## Ag4Au3In5 (space group P3m1, No. 156)
PBE+D3(BJ) results
cell parameter a: 3.086 angstrom
length of lattice vector c: 29.49 angstrom
ρ: 10.90 g/cm^3
average nearest-neighbor distance ⟨dNN⟩: 2.928 angstrom
shortest Ag–neighbor distance in the first coordination shell: 2.835 angstrom
first-shell Ag bond distance (max.): 3.086 angstrom

## AgNbO3 (space group P4/mbm)
MACE-MPA-0 (machine-learned potential) results
ΔE (vs. Pm-3m phase): -16.72 meV per atom